1. tetragonal KLi2BN2 in I4/mmm, no. 139: r2SCAN shifted to the HSE06 gap refractive index at long wavelengths 1.85, electronic permittivity 3.41, refractive index at 589 nm 1.88, birefringence at long wavelengths 0.257, birefringence at 589 nm 0.282, Abbe number 33